Simulation summary

Calculations on trigonal GdHoAg2O4 in P-3m1 with HSE06 (remark: 4f levels left out) yield a computed band gap of 3.79 eV.

With HSE06, we obtain for Rb2CdCl4 in I4/mmm a computed band gap of 4.58 eV.

With r2SCAN, we obtain for AcOF in R-3m a computed band gap of 4.38 eV.

Calculations on Na2Cu3Ge4O12 in P-1 with HSE06 yield a computed band gap of 3.90 eV.